Relaxed structures from a DFT study of these cases:
- tetrakis(dimethylamido)hafnium adsorbed on a full inhibitor layer of CF3C2H4SH (bound by CF3C2H4SH → C3H4SF3* + ½ H2; 6.1 per nm²) on bare W(110)
- the reaction Hf(NMe2)4 → C8H23HfN4* + H* (by C-H scission; Hf(NMe2)4 = tetrakis(dimethylamido)hafnium) at a full inhibitor layer of CF3C2H4SH (bound by CF3C2H4SH → C3H4SF3* + ½ H2; 6.1 per nm²) on bare W(110)
- the reaction Hf(NMe2)4 → Hf(NMe2)3* + NMe2* (Hf(NMe2)4 = tetrakis(dimethylamido)hafnium) at a full inhibitor layer of CF3C2H4SH (bound by CF3C2H4SH → C3H4SF3* + ½ H2; 6.1 per nm²) on bare W(110)
- the reaction [C3H4F3S]* + Hf(NMe2)4 → NMe2* + [C3H4F3S]Hf(NMe2)3 (Hf(NMe2)4 = tetrakis(dimethylamido)hafnium) at a full inhibitor layer of CF3C2H4SH (bound by CF3C2H4SH → C3H4SF3* + ½ H2; 6.1 per nm²) on bare W(110)
- tetrakis(dimethylamido)hafnium adsorbed on a full inhibitor layer of CF3C2H4SH (bound by CF3C2H4SH → C3H4SF3* + ½ H2; 6.1 per nm²), less one molecule per cell, on bare W(110)
- the reaction Hf(NMe2)4 → C8H23HfN4* + H* (by C-H scission; Hf(NMe2)4 = tetrakis(dimethylamido)hafnium) at a full inhibitor layer of CF3C2H4SH (bound by CF3C2H4SH → C3H4SF3* + ½ H2; 6.1 per nm²), less one molecule per cell, on bare W(110)
- the reaction Hf(NMe2)4 → Hf(NMe2)3* + NMe2* (Hf(NMe2)4 = tetrakis(dimethylamido)hafnium) at a full inhibitor layer of CF3C2H4SH (bound by CF3C2H4SH → C3H4SF3* + ½ H2; 6.1 per nm²), less one molecule per cell, on bare W(110)
- the reaction [C3H4F3S]* + Hf(NMe2)4 → NMe2* + [C3H4F3S]Hf(NMe2)3 (Hf(NMe2)4 = tetrakis(dimethylamido)hafnium) at a full inhibitor layer of CF3C2H4SH (bound by CF3C2H4SH → C3H4SF3* + ½ H2; 6.1 per nm²), less one molecule per cell, on bare W(110)

They can include metastable forms and reference structures, such as a clean host or a free molecule. Learned potentials proposed many of the starting structures, and made any amorphous part.

A slab (C35F27H60HfN4S9W84), relaxed in r2SCAN+rVV10 with the first 42 atoms held:
220
Lattice="12.9382 0 0 -5.9863 11.47 0 0 0 35" pbc="T T F"
W 3.862 0.273 6
W 11.586 0.819 6
W 6.373 1.365 6
W 1.159 1.912 6
W 8.883 2.458 6
W 3.669 3.004 6
W -1.545 3.55 6
W 6.179 4.096 6
W 0.965 4.643 6
W 8.69 5.189 6
W 3.476 5.735 6
W -1.738 6.281 6
W 5.986 6.827 6
W 0.772 7.374 6
W 8.497 7.92 6
W 3.283 8.466 6
W -1.931 9.012 6
W 5.793 9.558 6
W 0.579 10.104 6
W -4.635 10.651 6
W 3.09 11.197 6
W 0 0 8.235
W 7.724 0.546 8.235
W 2.51 1.092 8.235
W 10.235 1.639 8.235
W 5.021 2.185 8.235
W -0.193 2.731 8.235
W 7.531 3.277 8.235
W 2.317 3.823 8.235
W 10.042 4.37 8.235
W 4.828 4.916 8.235
W -0.386 5.462 8.235
W 7.338 6.008 8.235
W 2.124 6.554 8.235
W -3.09 7.101 8.235
W 4.635 7.647 8.235
W -0.579 8.193 8.235
W 7.145 8.739 8.235
W 1.931 9.285 8.235
W -3.283 9.832 8.235
W 4.441 10.378 8.235
W -0.772 10.924 8.235
W 3.85 0.269 10.471
W 11.572 0.824 10.467
W 6.368 1.358 10.474
W 1.155 1.912 10.473
W 8.878 2.463 10.474
W 3.663 3.001 10.473
W -1.549 3.557 10.478
W 6.174 4.095 10.462
W 0.95 4.642 10.455
W 8.687 5.183 10.477
W 3.472 5.729 10.469
W -1.742 6.285 10.465
W 5.986 6.826 10.473
W 0.782 7.371 10.456
W 8.507 7.929 10.475
W 3.273 8.471 10.459
W -1.931 9.02 10.481
W 5.792 9.553 10.466
W 0.577 10.114 10.469
W -4.644 10.668 10.459
W 3.096 11.201 10.468
W 5.026 2.174 12.637
W 2.334 3.821 12.65
W 4.839 4.909 12.636
W 7.323 5.992 12.65
W -0.557 8.168 12.618
W 7.168 8.737 12.626
W 7.718 0.532 12.678
W 2.544 1.079 12.663
W 10.267 1.613 12.665
W -0.185 2.726 12.654
W 7.546 3.254 12.673
W 10.033 4.38 12.697
W -0.371 5.45 12.675
W 2.137 6.545 12.65
W -3.115 7.028 12.66
W 4.657 7.636 12.657
W 1.979 9.273 12.663
W -3.257 9.797 12.7
W 4.458 10.373 12.661
W -0.725 10.935 12.691
W -5.945 11.451 12.651
S -2.191 8.401 14.414
S 3.891 3.57 14.504
S 6.227 7.433 14.503
S 2.549 7.96 14.638
S -4.442 11.374 14.577
S 10.836 0.304 14.664
S 8.868 3.449 14.698
S 0.221 4.161 14.657
S 0.585 11.143 14.719
H 6.865 9.381 15.849
H 5.016 1.123 15.897
H 1.959 1.9 15.934
H 7.307 4.886 15.882
H 4.525 5.52 15.854
H 8.946 5.571 15.92
H 0.847 6.787 15.946
H 6.667 1.782 15.961
H -1.463 2.982 15.996
C 3.869 4.668 16.041
C 8.363 4.655 16.038
C 6.217 8.523 16.035
H 0.666 8.57 16.001
H 3.191 10.596 16.024
C 9.688 0.084 16.129
C 6.066 0.875 16.063
H 8.965 0.899 16.073
C 1.397 0.983 16.114
C -0.943 3.934 16.111
H -1.664 4.751 16.054
H 2.829 5.004 16.067
C 1.369 7.738 16.071
H 5.178 8.856 16.083
H 0.329 1.203 16.169
C -2.557 8.855 16.171
H -3.64 8.978 16.184
H -2.092 9.836 16.275
H -2.567 6.922 17.162
H -1 7.727 17.174
C 6.621 7.705 17.243
C -2.074 7.891 17.233
H 2.972 0.065 17.281
C 1.89 0.188 17.306
H 3.731 2.911 17.287
H 5.324 3.658 17.283
C 4.255 3.867 17.265
C 8.625 3.928 17.344
C -0.069 4.01 17.348
H 0.521 4.926 17.34
H 6.107 6.743 17.251
H 2.937 6.972 17.347
H 7.691 7.505 17.255
C 2.235 7.803 17.315
H 2.828 8.718 17.315
H -4.547 10.665 17.32
C 6.305 0.134 17.367
C 10.568 0.173 17.363
H 11.127 1.109 17.364
H 8.079 2.985 17.372
H 0.636 3.182 17.383
H 9.678 3.68 17.443
H -0.23 10.663 17.377
H 5.313 10.836 17.382
H 1.37 11.348 17.478
C 6.263 8.377 18.544
C 1.553 0.801 18.64
C 5.896 0.864 18.617
C 3.906 4.557 18.563
C 8.229 4.679 18.583
F 6.891 4.878 18.635
F 8.789 5.908 18.644
C 1.484 7.798 18.617
C -2.377 8.454 18.607
F 6.804 9.615 18.647
C 9.829 0.133 18.676
F 4.556 1.06 18.661
F 6.455 2.091 18.715
C -0.816 4.014 18.654
F 2.572 4.744 18.681
F 4.458 5.792 18.654
F 0.648 6.738 18.727
F 4.927 8.547 18.652
F 0.222 0.948 18.797
F 9.028 1.211 18.828
F 2.088 2.036 18.788
F 11.319 2.933 18.799
F -1.618 5.095 18.761
F -3.707 8.598 18.792
F 0.711 8.898 18.754
F -1.848 9.689 18.767
F 3.038 10.518 18.783
F 4.308 3.859 19.624
F -1.915 7.688 19.592
F 6.666 7.676 19.604
F 1.995 0.048 19.651
F 10.663 0.106 19.718
F 6.231 0.186 19.718
F 0.015 4.026 19.7
F 8.575 4.028 19.696
F 2.313 7.761 19.663
H 4.46 7.574 21.032
H 3.519 1.741 21.104
H 5.935 5.522 21.07
H 1.017 2.096 21.254
H 1.302 5.772 21.26
H 0.577 7.274 21.843
H -0.356 5.761 21.865
C 0.641 6.192 22.033
C 5.665 5.44 22.13
C 4.25 7.374 22.089
C 3.552 2.058 22.154
C 1.184 2.413 22.291
H 4.538 2.5 22.329
H 3.25 7.754 22.309
H 5.734 4.383 22.405
N 4.34 5.961 22.394
N 2.497 2.997 22.472
H 0.404 3.133 22.548
H 6.43 5.981 22.708
H 4.973 7.959 22.678
H 3.482 1.151 22.774
H 1.051 1.523 22.926
Hf 2.867 4.841 23.271
N 1.149 5.9 23.361
H 0.218 7.519 24.345
H -0.706 6.011 24.361
C 0.312 6.425 24.411
N 3.488 4.497 25.179
H 4.595 6.277 25.312
H 2.526 2.643 25.379
H 0.732 6.178 25.387
C 4.336 5.408 25.921
C 3.149 3.326 25.96
H 5.274 4.923 26.232
H 4.049 2.777 26.275
H 3.839 5.768 26.834
H 2.6 3.595 26.874

A slab (C35F27H60HfN4S9W84), relaxed in r2SCAN+rVV10 with the first 42 atoms held:
220
Lattice="12.9382 0 0 -5.9863 11.47 0 0 0 35" pbc="T T F"
W 3.862 0.273 6
W 11.586 0.819 6
W 6.373 1.365 6
W 1.159 1.912 6
W 8.883 2.458 6
W 3.669 3.004 6
W -1.545 3.55 6
W 6.179 4.096 6
W 0.965 4.643 6
W 8.69 5.189 6
W 3.476 5.735 6
W -1.738 6.281 6
W 5.986 6.827 6
W 0.772 7.374 6
W 8.497 7.92 6
W 3.283 8.466 6
W -1.931 9.012 6
W 5.793 9.558 6
W 0.579 10.104 6
W -4.635 10.651 6
W 3.09 11.197 6
W 0 0 8.235
W 7.724 0.546 8.235
W 2.51 1.092 8.235
W 10.235 1.639 8.235
W 5.021 2.185 8.235
W -0.193 2.731 8.235
W 7.531 3.277 8.235
W 2.317 3.823 8.235
W 10.042 4.37 8.235
W 4.828 4.916 8.235
W -0.386 5.462 8.235
W 7.338 6.008 8.235
W 2.124 6.554 8.235
W -3.09 7.101 8.235
W 4.635 7.647 8.235
W -0.579 8.193 8.235
W 7.145 8.739 8.235
W 1.931 9.285 8.235
W -3.283 9.832 8.235
W 4.441 10.378 8.235
W -0.772 10.924 8.235
W 3.86 0.273 10.461
W 11.571 0.821 10.461
W 6.372 1.364 10.475
W 1.155 1.906 10.47
W 8.879 2.464 10.471
W 3.668 3.006 10.474
W -1.545 3.555 10.473
W 6.178 4.097 10.461
W 0.95 4.645 10.46
W 8.69 5.186 10.473
W 3.473 5.73 10.47
W -1.742 6.288 10.471
W 5.985 6.829 10.474
W 0.772 7.379 10.472
W 8.494 7.92 10.462
W 3.267 8.469 10.459
W -1.932 9.009 10.474
W 5.79 9.553 10.471
W 0.574 10.112 10.471
W -4.636 10.653 10.475
W 3.09 11.202 10.473
W 2.536 1.087 12.634
W 5.029 2.172 12.637
W 4.853 4.911 12.638
W 7.347 5.995 12.636
W 7.168 8.731 12.637
W -3.275 9.818 12.637
W 7.721 0.54 12.674
W 10.265 1.615 12.666
W -0.179 2.718 12.654
W 7.553 3.256 12.677
W 2.344 3.811 12.658
W 10.039 4.363 12.673
W -0.357 5.439 12.665
W 2.137 6.542 12.653
W -3.068 7.081 12.679
W 4.658 7.637 12.656
W -0.583 8.187 12.674
W 1.96 9.262 12.664
W 4.454 10.364 12.655
W -0.75 10.904 12.679
W -5.961 11.458 12.659
S 3.922 3.586 14.505
S 6.235 7.38 14.496
S -4.374 11.221 14.496
S 10.874 0.302 14.644
S 0.253 4.127 14.643
S 2.572 7.951 14.641
S 8.903 3.458 14.693
S -1.72 7.288 14.696
S 0.597 11.109 14.696
H 2.293 1.682 15.845
H 6.912 9.323 15.832
H 5.066 1.091 15.92
H 6.719 1.751 15.934
H 7.391 4.913 15.917
H 4.543 5.527 15.868
H 9.046 5.565 15.936
H -3.236 8.74 15.921
H -1.582 9.396 15.938
C 1.639 0.83 16.038
H -1.387 2.929 16.011
H 0.932 6.754 16.009
C 6.268 8.466 16.034
H 3.246 10.581 16.015
C 9.75 0.065 16.127
C 6.121 0.844 16.054
H 9.033 0.886 16.086
H 0.603 1.171 16.102
C -0.873 3.885 16.122
H -1.593 4.704 16.082
C 3.913 4.656 16.057
C 8.444 4.661 16.052
H 2.867 4.967 16.118
C 1.447 7.709 16.121
C -2.182 8.491 16.056
H 0.728 8.529 16.081
H 5.229 8.798 16.104
C 2.057 0.007 17.238
H 5.426 3.668 17.248
H 7.776 7.477 17.233
C 6.701 7.656 17.236
H -4.429 10.508 17.241
H -2.856 11.297 17.246
C 6.396 0.102 17.35
C 10.648 0.137 17.347
H 11.227 1.06 17.338
H 3.858 2.869 17.266
C 4.351 3.842 17.255
C 8.713 3.916 17.348
C 0.025 3.96 17.342
H 0.604 4.884 17.33
H 6.203 6.686 17.256
C -1.908 7.745 17.35
C 2.345 7.782 17.341
H 2.927 8.704 17.33
H 8.17 2.971 17.363
H 0.739 3.138 17.358
H 9.768 3.669 17.442
H -2.453 6.801 17.367
H 3.056 6.958 17.358
H -0.853 7.496 17.435
H -0.131 10.626 17.368
H 5.377 10.785 17.358
H 1.465 11.329 17.441
C 1.69 0.663 18.546
C 6.348 8.327 18.541
C 6 0.83 18.605
C 4.002 4.495 18.572
C 8.316 4.645 18.601
C -2.293 8.47 18.61
F 6.866 9.574 18.632
C 9.927 0.114 18.67
F 0.354 0.828 18.654
F 4.661 1.019 18.663
F 2.222 1.905 18.664
F 6.554 2.06 18.692
C -0.699 3.945 18.662
F 2.667 4.653 18.705
F 6.978 4.843 18.652
F 4.533 5.737 18.685
F 8.876 5.872 18.691
C 1.62 7.77 18.66
F 5.01 8.474 18.666
F -3.629 8.658 18.686
F -1.739 9.701 18.693
F 9.129 1.194 18.819
F 11.438 2.863 18.803
F -1.497 5.026 18.806
F 0.815 6.687 18.797
F 0.823 8.85 18.804
F 3.136 10.502 18.8
F 4.427 3.779 19.611
F 6.777 7.638 19.598
F -3.894 11.422 19.598
F 10.776 0.098 19.7
F 6.352 0.157 19.703
F 0.152 3.939 19.692
F 8.658 3.97 19.701
F -1.924 7.795 19.702
F 2.469 7.76 19.691
H 6.058 5.431 21.047
H 3.625 1.639 21.07
H 1.108 1.993 21.149
H 4.601 7.447 21.112
H 1.426 5.672 21.291
H -0.23 5.717 21.9
H 0.762 7.193 21.896
C 3.612 1.915 22.132
C 5.78 5.258 22.095
C 0.784 6.107 22.071
C 1.241 2.283 22.198
C 4.384 7.197 22.158
H 5.839 4.181 22.275
H 4.592 2.34 22.37
N 2.55 2.851 22.44
H 0.457 3.004 22.445
N 4.459 5.769 22.389
H 3.388 7.578 22.393
H 3.508 0.986 22.713
H 6.546 5.743 22.721
H 1.078 1.38 22.806
H 5.114 7.742 22.777
Hf 2.964 4.664 23.268
N 1.282 5.777 23.394
H -0.557 5.96 24.411
H 0.432 7.426 24.4
C 0.478 6.328 24.456
N 3.604 4.258 25.156
H 2.869 2.301 25.294
H 4.48 6.16 25.347
H 0.895 6.052 25.425
C 3.425 3.025 25.892
C 4.344 5.24 25.923
H 4.391 2.573 26.164
H 5.344 4.869 26.196
H 2.872 3.189 26.828
H 3.827 5.499 26.858

A slab (C27F27H36S9W84), relaxed in r2SCAN+rVV10 with the first 42 atoms held:
183
Lattice="12.9382 0 0 -5.9863 11.47 0 0 0 27.5" pbc="T T F"
W 3.862 0.273 6
W 11.586 0.819 6
W 6.373 1.365 6
W 1.159 1.912 6
W 8.883 2.458 6
W 3.669 3.004 6
W -1.545 3.55 6
W 6.179 4.096 6
W 0.965 4.643 6
W 8.69 5.189 6
W 3.476 5.735 6
W -1.738 6.281 6
W 5.986 6.827 6
W 0.772 7.374 6
W 8.497 7.92 6
W 3.283 8.466 6
W -1.931 9.012 6
W 5.793 9.558 6
W 0.579 10.104 6
W -4.635 10.651 6
W 3.09 11.197 6
W 0 0 8.235
W 7.724 0.546 8.235
W 2.51 1.092 8.235
W 10.235 1.639 8.235
W 5.021 2.185 8.235
W -0.193 2.731 8.235
W 7.531 3.277 8.235
W 2.317 3.823 8.235
W 10.042 4.37 8.235
W 4.828 4.916 8.235
W -0.386 5.462 8.235
W 7.338 6.008 8.235
W 2.124 6.554 8.235
W -3.09 7.101 8.235
W 4.635 7.647 8.235
W -0.579 8.193 8.235
W 7.145 8.739 8.235
W 1.931 9.285 8.235
W -3.283 9.832 8.235
W 4.441 10.378 8.235
W -0.772 10.924 8.235
W 3.859 0.273 10.462
W 11.571 0.822 10.459
W 6.372 1.363 10.472
W 1.156 1.906 10.472
W 8.879 2.465 10.47
W 3.668 3.006 10.476
W -1.545 3.556 10.471
W 6.177 4.096 10.461
W 0.95 4.644 10.46
W 8.689 5.186 10.472
W 3.473 5.729 10.471
W -1.742 6.288 10.47
W 5.985 6.829 10.475
W 0.773 7.379 10.472
W 8.494 7.919 10.461
W 3.267 8.468 10.46
W -1.931 9.009 10.472
W 5.79 9.553 10.471
W 0.576 10.112 10.47
W -4.636 10.652 10.475
W 3.09 11.202 10.471
W 2.534 1.085 12.638
W 5.03 2.17 12.636
W 4.852 4.909 12.638
W 7.346 5.994 12.638
W 7.17 8.734 12.636
W -3.274 9.816 12.636
W 7.723 0.541 12.671
W 10.264 1.616 12.665
W -0.18 2.717 12.652
W 7.554 3.257 12.676
W 2.342 3.811 12.662
W 10.04 4.365 12.67
W -0.356 5.439 12.665
W 2.137 6.54 12.652
W -3.067 7.081 12.677
W 4.66 7.635 12.663
W -0.581 8.188 12.67
W 1.962 9.262 12.665
W 4.455 10.364 12.653
W -0.75 10.903 12.677
W -5.963 11.459 12.659
S 3.929 3.567 14.499
S 6.255 7.395 14.497
S -4.377 11.201 14.497
S 10.883 0.301 14.637
S 0.265 4.124 14.637
S 2.58 7.946 14.638
S 8.909 3.458 14.689
S -1.712 7.279 14.689
S 0.604 11.104 14.689
H 2.297 1.657 15.845
H 5.078 1.078 15.92
H 6.731 1.737 15.935
H 7.399 4.906 15.92
H 4.579 5.498 15.854
H 9.054 5.559 15.937
H -3.223 8.724 15.92
H 6.923 9.316 15.857
H -1.569 9.381 15.936
C 1.647 0.803 16.042
H -1.36 2.92 16.014
C 3.945 4.63 16.049
H 0.954 6.745 16.013
C 6.278 8.457 16.048
H 3.269 10.57 16.012
C 9.77 0.056 16.125
C 6.133 0.831 16.053
H 9.049 0.874 16.087
H 0.611 1.142 16.11
C -0.846 3.876 16.126
H -1.568 4.694 16.089
C 8.453 4.655 16.054
H 2.902 4.948 16.119
C 1.468 7.7 16.126
C -2.168 8.475 16.054
H 0.748 8.519 16.089
H 5.239 8.789 16.114
H 5.462 3.647 17.243
C 4.386 3.818 17.246
C 6.704 7.64 17.249
C -3.915 11.46 17.246
C 6.409 0.085 17.345
C 10.67 0.128 17.344
H 11.247 1.052 17.337
H 3.893 2.845 17.265
C 0.053 3.95 17.346
C 8.727 3.907 17.346
H 0.63 4.874 17.339
H 6.205 6.67 17.261
H 7.778 7.462 17.252
C -1.894 7.728 17.346
C 2.368 7.771 17.346
H 2.947 8.695 17.338
H -4.415 10.491 17.262
H -2.841 11.28 17.251
H 8.182 2.963 17.363
H 0.767 3.128 17.361
H 9.782 3.66 17.436
H -2.438 6.784 17.365
H 3.08 6.948 17.36
H -0.839 7.482 17.437
H -0.119 10.609 17.364
H 5.397 10.776 17.359
H 1.478 11.311 17.435
C 1.71 0.665 18.549
C 6.018 0.815 18.602
F 2.237 1.911 18.637
C 4.029 4.489 18.552
C 8.336 4.637 18.603
F 4.553 5.736 18.638
C 6.341 8.31 18.553
C -2.286 8.46 18.602
F 6.868 9.556 18.644
C 9.938 0.107 18.663
F 0.372 0.825 18.655
F 4.68 1.005 18.666
F 6.572 2.047 18.676
C -0.68 3.928 18.664
F 2.691 4.646 18.665
F 6.998 4.83 18.666
F 8.892 5.868 18.679
C 1.636 7.752 18.665
F 5.004 8.47 18.662
F -3.624 8.653 18.664
F -1.73 9.691 18.677
F 9.139 1.189 18.8
F 11.447 2.849 18.782
F -1.477 5.011 18.801
F 0.826 6.673 18.784
F 0.839 8.835 18.801
F 3.142 10.497 18.781
F 4.446 3.801 19.609
F 6.752 7.619 19.61
F -3.867 11.447 19.608
F 6.38 0.146 19.694
F 10.777 0.09 19.696
F 0.157 3.91 19.699
F 8.695 3.966 19.695
F 2.475 7.734 19.698
F -1.927 7.79 19.695

A slab (C32F24H56HfN4S8W84), relaxed in r2SCAN+rVV10 with the first 42 atoms held:
209
Lattice="12.9382 0 0 -5.9863 11.47 0 0 0 32.5" pbc="T T F"
W 3.862 0.273 6
W 11.586 0.819 6
W 6.373 1.365 6
W 1.159 1.912 6
W 8.883 2.458 6
W 3.669 3.004 6
W -1.545 3.55 6
W 6.179 4.096 6
W 0.965 4.643 6
W 8.69 5.189 6
W 3.476 5.735 6
W -1.738 6.281 6
W 5.986 6.827 6
W 0.772 7.374 6
W 8.497 7.92 6
W 3.283 8.466 6
W -1.931 9.012 6
W 5.793 9.558 6
W 0.579 10.104 6
W -4.635 10.651 6
W 3.09 11.197 6
W 0 0 8.235
W 7.724 0.546 8.235
W 2.51 1.092 8.235
W 10.235 1.639 8.235
W 5.021 2.185 8.235
W -0.193 2.731 8.235
W 7.531 3.277 8.235
W 2.317 3.823 8.235
W 10.042 4.37 8.235
W 4.828 4.916 8.235
W -0.386 5.462 8.235
W 7.338 6.008 8.235
W 2.124 6.554 8.235
W -3.09 7.101 8.235
W 4.635 7.647 8.235
W -0.579 8.193 8.235
W 7.145 8.739 8.235
W 1.931 9.285 8.235
W -3.283 9.832 8.235
W 4.441 10.378 8.235
W -0.772 10.924 8.235
W 0.786 7.36 10.449
W -4.654 10.663 10.433
W 3.841 0.267 10.475
W 11.58 0.818 10.466
W 6.368 1.342 10.473
W 1.168 1.924 10.483
W 8.873 2.457 10.471
W 3.681 3.005 10.464
W -1.558 3.545 10.489
W 6.176 4.094 10.457
W 0.965 4.636 10.477
W 8.698 5.191 10.476
W 3.479 5.734 10.487
W -1.736 6.292 10.466
W 5.995 6.83 10.461
W 8.511 7.923 10.474
W 3.27 8.472 10.466
W -1.928 9.026 10.472
W 5.783 9.539 10.476
W 0.564 10.115 10.483
W 3.1 11.21 10.478
W 0.023 0.007 12.638
W 2.51 1.065 12.612
W -0.176 2.694 12.639
W 7.514 3.27 12.637
W 10.055 4.406 12.634
W 4.841 4.919 12.607
W 7.346 5.997 12.645
W 2.135 6.559 12.621
W -0.557 8.152 12.611
W 7.183 8.765 12.612
W 4.429 10.378 12.631
W 7.701 0.525 12.676
W 5.008 2.161 12.654
W -0.375 5.466 12.675
W -3.088 7.073 12.677
W 1.957 9.291 12.661
W -3.306 9.84 12.651
W 10.241 1.641 12.765
W 2.336 3.84 12.765
W 4.638 7.636 12.753
W -0.764 10.945 12.779
S -2.093 8.718 14.383
S 11.18 0.218 14.542
S 9.063 3.069 14.517
S 0.598 4.041 14.497
S 6.358 7.427 14.452
S 4.221 3.493 14.55
S 2.867 7.972 14.563
S 0.68 11.151 14.75
H 6.233 4.35 15.606
H 1.068 6.748 15.638
H 0.815 1.107 15.734
H 2.246 2.127 15.659
H -2.326 4.577 15.671
H 4.925 5.552 15.672
C 5.175 4.502 15.832
H 8.921 5.105 15.807
H 2.62 5.906 15.832
H 6.639 9.391 15.793
C 9.593 4.248 15.885
C 2.119 6.874 15.905
H 6.771 1.816 15.952
H 3.917 10.197 16.015
H 9.371 0.423 16.078
C 6.249 0.874 16.135
H 5.171 1.038 16.099
C 6.412 8.358 16.056
C 4.252 11.231 16.109
C 1.315 1.954 16.211
C 0.451 3.198 16.178
C -2.084 9.176 16.189
H -1.299 9.932 16.246
H -0.61 2.986 16.32
H -3.046 9.656 16.369
H 8.429 7.799 16.505
H 5.403 8.287 16.468
H -0.958 7.424 16.778
H 0.767 3.948 16.906
C 7.443 7.749 16.971
C -1.82 8.004 17.11
H 10.059 2.593 17.193
C 9.475 3.515 17.204
C 4.762 4.025 17.205
H 7.224 6.706 17.192
H -2.668 7.321 17.154
H 11.515 1.014 17.325
H 3.686 4.103 17.328
C 2.3 7.528 17.262
H 1.766 8.479 17.312
H 6.002 10.803 17.312
C 5.137 11.466 17.315
H 7.765 0.025 17.429
C 6.687 0.18 17.415
H 5.031 2.984 17.369
H 8.442 3.245 17.423
F 2.558 0.472 17.525
H 3.351 7.723 17.483
H 0.241 10.666 17.486
C 1.728 1.533 17.596
F -4.992 9.766 18.072
F -1.636 4.625 18.198
F 5.078 6.147 18.216
F 0.486 6.301 18.182
F 2.386 2.505 18.259
C 5.384 4.827 18.313
F 6.738 4.767 18.287
C 7.506 8.498 18.275
F 0.691 1.178 18.38
C 9.988 4.337 18.352
C 1.776 6.658 18.379
F 2.454 5.49 18.478
F 9.346 5.518 18.456
C -1.54 8.47 18.527
C 4.434 11.266 18.633
C 6.333 0.89 18.693
F -0.265 8.923 18.651
F 3.785 10.081 18.69
F 9.488 0.756 18.847
F 5.003 1.099 18.804
F 6.92 2.108 18.782
F 6.299 8.602 18.864
F -2.331 9.495 18.893
F 8.333 7.921 19.153
F -1.695 7.494 19.424
F 9.852 3.702 19.523
F 4.99 4.414 19.518
F 1.858 7.261 19.567
H 0.776 3.919 19.747
F 5.284 11.313 19.664
F 6.716 0.189 19.766
H 2.829 0.373 20.093
H -0.549 2.944 20.39
H -4.927 10.257 20.46
C 0.097 3.808 20.604
H -0.551 4.697 20.633
C 2.792 0.664 21.151
H 3.055 1.724 21.212
H 2.472 4.841 21.365
C -4.904 10.512 21.526
H 9.68 1.469 21.604
H 3.577 0.085 21.664
N 1.483 0.418 21.718
N 0.816 3.622 21.847
H 10.446 3.033 21.929
H 7.036 10.33 21.93
H -4.206 9.811 22.01
C 1.705 4.719 22.144
H 1.162 5.673 22.212
C 10.197 2.067 22.369
Hf 0.425 1.847 22.739
H 4.645 10.891 22.833
N 11.387 1.408 22.856
H 2.209 4.551 23.098
H 9.478 2.246 23.182
C 11.089 0.152 23.516
H 3.162 1.856 23.871
H 6.016 11.165 23.921
H 10.402 0.293 24.363
N 1.198 1.924 24.623
C 2.63 1.881 24.827
H 2.935 0.989 25.395
H 2.987 2.761 25.382
H -0.604 1.972 25.691
C 0.472 1.938 25.872
H 0.688 1.045 26.479
H 0.738 2.813 26.483
